r²SCAN predicts that NiCu3 (space group Cmmm) (remark: without LO-TO splitting) has a maximum zone-center phonon frequency (no LO-TO splitting) of 278 1/cm.